Relaxed structures from a DFT study of Au on Si's site at the perfect 60° dislocation in Si (Fd-3m)

They can include metastable forms and reference structures, such as a clean host or a free molecule. Learned potentials proposed many of the starting structures, and made any amorphous part.

The defect in the dipole's cell (AuSi575, charge +1), relaxed in r2SCAN:
576
Lattice="18.2425 -18.9558 -1.0481 21.6862 18.9558 0.6063 0 0 15.3992" pbc="T T T"
Si 23.832 -0.402 -0.194
Si 25.98 0.443 -0.237
Si 17.626 -2.763 -0.064
Si 19.823 -16.201 0.01
Si 22.109 -15.403 0.022
Si 20.048 -6.723 0.049
Si 22.26 -5.926 0.043
Si 15.476 -3.6 0.006
Si 22.105 -3.56 -0.041
Si 24.314 -2.74 -0.028
Si 15.458 -15.436 0.082
Si 15.63 -13.084 0.144
Si 22.274 -13.036 0.071
Si 17.839 -12.253 0.093
Si 24.548 -12.274 0.109
Si 17.889 -9.893 0.11
Si 24.591 -9.88 0.104
Si 20.101 -9.087 0.082
Si 13.498 -6.84 0.15
Si 26.831 -6.662 0.109
Si 15.64 -5.954 0.088
Si 29.054 -3.343 0.106
Si 11.299 -3.18 0.143
Si 13.539 -9.162 0.182
Si 26.846 -9.084 0.158
Si 29.08 -5.783 0.164
Si 31.468 -2.695 0.308
Si 10.893 -0.932 0.33
Si 32.026 -0.373 0.328
Si 11.34 -9.898 0.352
Si 9.13 -6.145 0.486
Si 38.788 -0.424 0.51
Si 6.917 -6.789 0.607
Si 9.145 -3.858 0.589
Si 34.356 0.418 0.562
Si 34.908 2.737 0.749
Si 4.991 -2.749 0.757
Si 29.067 0.858 0.854
Si 33.032 6.741 0.892
Si 5.435 -0.413 0.97
Si 7.71 0.309 1.039
Si 1.142 0.413 0.972
Si 30.833 3.712 0.953
Si 30.838 6.045 1.04
Si 8.401 2.619 1.132
Si 28.602 9.858 1.147
Si 28.65 3.084 1.294
Si 10.843 3.291 1.338
Si 10.843 5.745 1.291
Si 26.448 6.806 1.334
Si 13.087 9.064 1.305
Si 26.403 9.126 1.307
Si 24.304 13.065 1.348
Si 17.677 5.915 1.426
Si 24.302 5.93 1.387
Si 13.095 6.637 1.352
Si 19.89 6.71 1.425
Si 19.838 9.074 1.395
Si 15.341 9.871 1.367
Si 22.05 9.876 1.372
Si 22.098 12.236 1.391
Si 15.386 12.271 1.361
Si 17.663 13.025 1.406
Si 24.458 15.416 1.417
Si 15.623 2.726 1.488
Si 22.313 2.746 1.535
Si 17.83 3.549 1.509
Si 24.466 3.576 1.463
Si 17.827 15.393 1.455
Si 20.115 16.189 1.471
Si 13.976 -0.458 1.672
Si 20.542 -0.413 1.717
Si 27.246 -0.31 1.698
Si 16.115 0.388 1.657
Si 22.722 0.404 1.721
Si 18.76 -15.397 1.945
Si 18.756 -3.568 1.877
Si 25.539 -3.502 1.93
Si 14.377 -2.809 1.926
Si 20.94 -2.761 1.862
Si 16.522 -16.235 1.973
Si 18.933 -13.037 2.004
Si 21.171 -12.237 1.997
Si 21.221 -9.869 2.006
Si 16.797 -9.099 2.041
Si 23.459 -9.081 2.019
Si 16.738 -6.744 2.014
Si 23.419 -6.701 1.98
Si 18.923 -5.929 1.966
Si 25.653 -5.886 2.012
Si 12.364 -3.908 2.048
Si 27.781 -2.625 1.978
Si 14.584 -12.265 2.083
Si 14.612 -9.926 2.105
Si 27.975 -9.919 2.104
Si 30.225 -6.613 2.121
Si 12.436 -6.192 2.126
Si 32.509 -5.855 2.231
Si 10.24 -9.17 2.312
Si 32.626 -3.454 2.258
Si 34.981 -2.749 2.336
Au 31.097 0.674 2.289
Si 10.232 -6.867 2.37
Si 35.474 -0.418 2.426
Si 37.756 0.387 2.443
Si 8.125 -2.953 2.548
Si 5.867 -5.967 2.553
Si 5.939 -3.64 2.649
Si 33.959 3.609 2.725
Si 10.847 -0.899 2.776
Si 34.059 5.951 2.805
Si 2.187 -0.398 2.896
Si 4.477 0.404 2.937
Si 31.757 2.964 2.943
Si 8.568 -0.671 2.959
Si 4.954 2.741 2.995
Si 29.729 6.808 2.982
Si 29.703 9.118 3.039
Si 7.301 3.465 3.059
Si 7.422 5.856 3.091
Si 27.569 6.01 3.225
Si 9.711 6.6 3.193
Si 11.963 9.906 3.211
Si 25.313 9.93 3.223
Si 12.15 2.625 3.318
Si 27.673 3.675 3.337
Si 14.287 5.88 3.298
Si 16.52 6.697 3.337
Si 23.195 6.723 3.31
Si 16.481 9.08 3.3
Si 23.14 9.079 3.289
Si 18.722 9.863 3.318
Si 18.773 12.232 3.327
Si 25.347 12.257 3.257
Si 21.015 13.03 3.326
Si 25.569 2.786 3.4
Si 14.397 3.496 3.377
Si 21.177 3.558 3.439
Si 21.01 5.916 3.355
Si 21.189 15.39 3.384
Si 23.433 16.22 3.369
Si 12.691 0.306 3.5
Si 18.994 2.749 3.454
Si 17.224 -0.423 3.624
Si 19.388 0.402 3.613
Si 26.134 0.483 3.632
Si 23.952 -0.39 3.656
Si 22.11 -3.551 3.808
Si 17.636 -2.766 3.792
Si 24.326 -2.739 3.825
Si 19.823 -16.196 3.861
Si 15.514 -15.407 3.92
Si 22.107 -15.394 3.871
Si 22.276 -13.027 3.92
Si 17.859 -12.24 3.941
Si 20.108 -9.079 3.93
Si 20.053 -6.715 3.896
Si 15.644 -5.954 3.944
Si 22.266 -5.918 3.892
Si 15.489 -3.6 3.852
Si 11.221 -3 3.857
Si 15.654 -13.059 3.987
Si 24.55 -12.264 3.957
Si 17.897 -9.882 3.959
Si 24.597 -9.869 3.953
Si 26.854 -9.068 4.008
Si 26.844 -6.639 3.959
Si 29.098 -5.742 4.016
Si 29.087 -3.282 3.957
Si 13.55 -9.178 4.062
Si 13.515 -6.867 4.054
Si 31.509 -2.518 4.134
Si 11.343 -9.892 4.211
Si 9.138 -6.1 4.322
Si 32.214 -0.13 4.27
Si 6.925 -6.762 4.446
Si 9.136 -3.8 4.412
Si 38.796 -0.427 4.359
Si 34.523 0.45 4.377
Si 5.016 -2.75 4.622
Si 34.987 2.77 4.602
Si 1.129 0.419 4.813
Si 33.025 6.755 4.762
Si 5.536 -0.424 4.858
Si 30.787 3.841 4.875
Si 30.804 6.137 4.9
Si 7.88 0.289 4.976
Si 8.434 2.625 4.993
Si 28.604 9.883 4.986
Si 10.85 5.75 5.145
Si 26.438 6.838 5.113
Si 26.401 9.153 5.119
Si 10.859 3.299 5.197
Si 24.303 5.937 5.228
Si 13.1 6.64 5.203
Si 13.09 9.067 5.155
Si 19.838 9.074 5.244
Si 15.343 9.873 5.215
Si 22.051 9.876 5.22
Si 22.1 12.238 5.241
Si 15.39 12.272 5.207
Si 24.31 13.063 5.206
Si 15.611 2.726 5.335
Si 28.709 2.976 5.322
Si 24.455 3.582 5.313
Si 17.674 5.912 5.276
Si 19.888 6.708 5.276
Si 17.666 13.024 5.253
Si 17.832 15.391 5.302
Si 24.473 15.418 5.278
Si 20.116 16.187 5.317
Si 22.306 2.752 5.374
Si 17.826 3.543 5.357
Si 13.843 -0.501 5.495
Si 20.561 -0.412 5.542
Si 16.01 0.377 5.491
Si 22.729 0.41 5.526
Si 27.262 -0.316 5.648
Si 18.762 -3.568 5.73
Si 20.945 -2.759 5.712
Si 16.531 -16.227 5.831
Si 18.768 -15.397 5.803
Si 23.418 -6.702 5.831
Si 18.934 -5.926 5.817
Si 12.293 -3.735 5.811
Si 25.542 -3.506 5.782
Si 14.379 -2.809 5.763
Si 27.788 -2.633 5.837
Si 18.936 -13.037 5.858
Si 14.609 -12.264 5.935
Si 21.174 -12.237 5.85
Si 21.221 -9.869 5.857
Si 16.809 -9.089 5.892
Si 23.46 -9.082 5.87
Si 16.75 -6.736 5.865
Si 12.389 -6.06 5.944
Si 25.653 -5.887 5.865
Si 14.637 -9.94 5.964
Si 27.978 -9.91 5.952
Si 30.232 -6.598 5.967
Si 32.512 -5.827 6.058
Si 32.641 -3.41 6.087
Si 10.241 -9.139 6.158
Si 10.223 -6.836 6.212
Si 34.999 -2.74 6.183
Si 35.522 -0.416 6.293
Si 37.791 0.39 6.305
Si 31.407 0.701 6.265
Si 5.883 -5.962 6.409
Si 8.185 -2.953 6.422
Si 29.115 0.876 6.385
Si 5.982 -3.631 6.513
Si 34.021 3.643 6.559
Si 2.168 -0.395 6.725
Si 4.439 0.414 6.746
Si 31.834 2.973 6.703
Si 34.089 5.967 6.652
Si 4.953 2.747 6.836
Si 29.7 6.871 6.847
Si 8.766 -0.727 6.918
Si 7.301 3.48 6.899
Si 7.422 5.868 6.936
Si 29.699 9.168 6.892
Si 9.712 6.609 7.04
Si 27.562 3.892 7.12
Si 14.284 5.872 7.149
Si 27.499 6.174 7.055
Si 16.481 9.075 7.146
Si 23.145 9.083 7.138
Si 11.967 9.917 7.058
Si 25.329 9.908 7.075
Si 25.364 12.245 7.109
Si 12.153 2.595 7.177
Si 25.552 2.794 7.246
Si 14.394 3.486 7.23
Si 21.016 5.917 7.204
Si 16.518 6.692 7.187
Si 23.202 6.729 7.158
Si 18.72 9.86 7.167
Si 18.772 12.229 7.176
Si 21.012 13.026 7.175
Si 21.183 15.387 7.231
Si 23.42 16.223 7.211
Si 18.995 2.75 7.302
Si 21.179 3.556 7.288
Si 17.222 -0.418 7.436
Si 12.752 0.28 7.424
Si 19.398 0.402 7.437
Si 23.826 -0.401 7.497
Si 25.966 0.446 7.473
Si 17.628 -2.76 7.635
Si 19.835 -16.2 7.716
Si 22.117 -15.401 7.725
Si 20.051 -6.72 7.749
Si 22.262 -5.924 7.743
Si 15.478 -3.594 7.706
Si 22.106 -3.558 7.658
Si 24.314 -2.737 7.67
Si 15.497 -15.424 7.778
Si 15.648 -13.074 7.845
Si 22.28 -13.032 7.772
Si 24.553 -12.269 7.81
Si 17.852 -12.245 7.793
Si 17.895 -9.887 7.81
Si 24.597 -9.873 7.804
Si 20.106 -9.083 7.782
Si 13.503 -6.827 7.849
Si 26.844 -6.646 7.81
Si 15.644 -5.946 7.788
Si 29.095 -3.298 7.817
Si 11.299 -3.176 7.844
Si 13.545 -9.144 7.881
Si 26.853 -9.072 7.859
Si 29.097 -5.752 7.869
Si 31.536 -2.613 8.03
Si 10.891 -0.928 8.031
Si 11.346 -9.871 8.052
Si 9.129 -6.14 8.187
Si 38.824 -0.429 8.224
Si 32.252 -0.312 8.157
Si 34.523 0.41 8.232
Si 6.913 -6.777 8.31
Si 9.144 -3.854 8.289
Si 34.966 2.743 8.447
Si 4.99 -2.753 8.459
Si 30.793 3.867 8.638
Si 33.031 6.781 8.595
Si 5.428 -0.415 8.672
Si 7.705 0.308 8.74
Si 1.164 0.412 8.68
Si 30.814 6.149 8.723
Si 29.045 0.915 8.831
Si 8.399 2.618 8.832
Si 28.594 9.875 8.854
Si 28.636 3.164 9.014
Si 10.843 3.291 9.037
Si 10.843 5.746 8.989
Si 13.096 6.638 9.05
Si 26.429 6.829 9.024
Si 13.089 9.066 9.001
Si 26.394 9.144 9.002
Si 15.389 12.28 9.044
Si 24.305 13.065 9.046
Si 17.679 5.916 9.123
Si 24.291 5.938 9.087
Si 19.892 6.712 9.123
Si 19.839 9.076 9.093
Si 15.342 9.877 9.054
Si 22.051 9.878 9.07
Si 22.098 12.238 9.091
Si 17.668 13.024 9.102
Si 24.456 15.417 9.117
Si 15.624 2.727 9.187
Si 22.299 2.749 9.231
Si 17.832 3.549 9.207
Si 24.446 3.585 9.161
Si 17.838 15.39 9.155
Si 20.125 16.188 9.172
Si 13.978 -0.455 9.371
Si 20.53 -0.414 9.41
Si 27.18 -0.296 9.419
Si 16.118 0.39 9.355
Si 22.703 0.406 9.408
Si 18.755 -3.568 9.576
Si 25.539 -3.499 9.627
Si 14.378 -2.806 9.626
Si 20.937 -2.76 9.56
Si 16.532 -16.237 9.678
Si 18.765 -15.398 9.651
Si 18.935 -13.038 9.706
Si 21.173 -12.237 9.698
Si 21.222 -9.87 9.706
Si 16.799 -9.095 9.74
Si 23.459 -9.081 9.719
Si 16.739 -6.742 9.713
Si 23.419 -6.701 9.679
Si 18.923 -5.928 9.666
Si 25.653 -5.884 9.711
Si 12.365 -3.904 9.748
Si 27.78 -2.608 9.674
Si 14.582 -12.258 9.775
Si 14.616 -9.922 9.801
Si 27.975 -9.922 9.802
Si 30.23 -6.62 9.817
Si 12.437 -6.186 9.827
Si 32.519 -5.881 9.923
Si 31.166 0.727 9.943
Si 10.239 -9.159 10.015
Si 32.644 -3.498 9.952
Si 34.99 -2.761 10.037
Si 10.232 -6.859 10.072
Si 35.522 -0.434 10.142
Si 37.783 0.382 10.156
Si 5.868 -5.971 10.264
Si 8.125 -2.953 10.25
Si 5.94 -3.642 10.354
Si 33.958 3.621 10.381
Si 10.846 -0.897 10.477
Si 31.756 2.939 10.487
Si 34.063 5.95 10.486
Si 2.184 -0.4 10.613
Si 4.475 0.403 10.646
Si 8.567 -0.67 10.66
Si 4.954 2.74 10.7
Si 29.714 6.835 10.694
Si 29.7 9.136 10.749
Si 7.3 3.463 10.761
Si 7.422 5.855 10.791
Si 27.541 6.068 10.926
Si 9.71 6.598 10.892
Si 11.963 9.902 10.908
Si 25.31 9.935 10.927
Si 12.151 2.626 11.017
Si 27.62 3.749 11.02
Si 14.288 5.879 10.996
Si 16.521 6.699 11.033
Si 23.191 6.73 11.013
Si 16.482 9.082 10.993
Si 23.138 9.083 10.991
Si 18.723 9.863 11.018
Si 18.774 12.232 11.029
Si 25.345 12.26 10.96
Si 21.015 13.03 11.028
Si 25.546 2.798 11.098
Si 14.398 3.496 11.076
Si 21.174 3.559 11.141
Si 21.008 5.918 11.057
Si 21.188 15.39 11.091
Si 23.432 16.218 11.074
Si 12.692 0.307 11.2
Si 18.992 2.75 11.156
Si 17.224 -0.422 11.325
Si 19.387 0.403 11.314
Si 26.055 0.481 11.326
Si 23.898 -0.396 11.352
Si 22.102 -3.558 11.505
Si 17.636 -2.766 11.492
Si 24.315 -2.742 11.519
Si 19.816 -16.199 11.569
Si 15.47 -15.432 11.607
Si 22.102 -15.397 11.576
Si 22.272 -13.031 11.622
Si 17.843 -12.252 11.639
Si 20.101 -9.086 11.629
Si 20.048 -6.722 11.595
Si 15.643 -5.955 11.644
Si 22.26 -5.925 11.59
Si 15.49 -3.6 11.551
Si 11.221 -2.998 11.558
Si 15.634 -13.078 11.678
Si 24.546 -12.269 11.657
Si 17.89 -9.891 11.657
Si 24.592 -9.876 11.652
Si 26.848 -9.079 11.706
Si 26.836 -6.654 11.657
Si 29.087 -5.769 11.712
Si 29.073 -3.32 11.651
Si 13.548 -9.18 11.759
Si 13.515 -6.87 11.753
Si 32.082 -0.328 11.827
Si 11.343 -9.901 11.905
Si 31.498 -2.652 11.851
Si 9.139 -6.1 12.025
Si 34.405 0.406 12.014
Si 9.137 -3.8 12.115
Si 38.776 -0.428 12.088
Si 6.929 -6.77 12.158
Si 5.016 -2.751 12.325
Si 34.93 2.729 12.263
Si 33.021 6.748 12.446
Si 1.116 0.418 12.532
Si 30.802 3.791 12.489
Si 5.538 -0.426 12.563
Si 30.81 6.087 12.576
Si 7.881 0.287 12.677
Si 8.435 2.624 12.693
Si 28.609 9.871 12.707
Si 10.85 5.748 12.844
Si 26.429 6.855 12.829
Si 26.397 9.165 12.829
Si 10.859 3.297 12.896
Si 24.299 5.944 12.934
Si 13.1 6.636 12.901
Si 13.09 9.06 12.853
Si 19.837 9.074 12.946
Si 15.345 9.861 12.914
Si 22.05 9.877 12.924
Si 22.099 12.237 12.945
Si 15.393 12.253 12.906
Si 24.309 13.061 12.911
Si 15.612 2.726 13.036
Si 28.689 3.03 12.956
Si 24.449 3.59 13.017
Si 17.673 5.914 12.976
Si 19.887 6.708 12.978
Si 17.664 13.02 12.958
Si 17.827 15.388 13.011
Si 24.474 15.415 12.983
Si 20.11 16.186 13.025
Si 22.302 2.753 13.078
Si 17.825 3.545 13.059
Si 13.844 -0.503 13.195
Si 16.011 0.377 13.193
Si 22.718 0.41 13.237
Si 20.552 -0.413 13.25
Si 27.188 -0.35 13.295
Si 18.76 -3.572 13.43
Si 20.943 -2.761 13.412
Si 16.489 -16.234 13.527
Si 18.739 -15.404 13.503
Si 21.163 -12.244 13.549
Si 23.41 -6.711 13.529
Si 18.93 -5.931 13.517
Si 12.293 -3.741 13.511
Si 25.525 -3.519 13.476
Si 14.379 -2.812 13.463
Si 27.767 -2.655 13.52
Si 18.922 -13.044 13.557
Si 14.594 -12.281 13.629
Si 21.214 -9.876 13.556
Si 16.801 -9.098 13.59
Si 23.453 -9.09 13.569
Si 16.746 -6.743 13.564
Si 12.389 -6.067 13.643
Si 25.644 -5.9 13.562
Si 14.629 -9.954 13.66
Si 27.973 -9.92 13.651
Si 30.223 -6.623 13.664
Si 32.511 -5.88 13.771
Si 32.625 -3.489 13.79
Si 31.323 0.641 13.78
Si 10.245 -9.153 13.855
Si 10.223 -6.847 13.913
Si 34.964 -2.756 13.889
Si 29.041 0.886 13.868
Si 35.377 -0.411 13.983
Si 37.699 0.39 14.012
Si 5.884 -5.963 14.112
Si 8.186 -2.953 14.123
Si 5.983 -3.632 14.215
Si 33.992 3.611 14.231
Si 31.813 2.894 14.337
Si 34.074 5.939 14.334
Si 2.168 -0.396 14.431
Si 4.438 0.415 14.448
Si 4.953 2.746 14.537
Si 8.77 -0.729 14.617
Si 7.3 3.478 14.6
Si 7.42 5.865 14.636
Si 29.73 6.802 14.551
Si 29.716 9.116 14.602
Si 9.709 6.603 14.74
Si 27.581 3.884 14.809
Si 27.51 6.165 14.755
Si 23.144 9.082 14.842
Si 11.962 9.901 14.757
Si 25.329 9.906 14.787
Si 25.364 12.243 14.815
Si 12.152 2.593 14.877
Si 25.566 2.791 14.938
Si 14.393 3.485 14.931
Si 14.283 5.871 14.85
Si 21.017 5.915 14.908
Si 16.517 6.691 14.889
Si 23.202 6.729 14.864
Si 16.479 9.073 14.851
Si 18.718 9.859 14.87
Si 18.77 12.227 14.88
Si 21.01 13.026 14.877
Si 21.181 15.386 14.935
Si 23.418 16.222 14.914
Si 18.996 2.749 15.005
Si 21.182 3.554 14.994
Si 17.221 -0.42 15.14
Si 12.753 0.279 15.124
Si 19.397 0.401 15.145
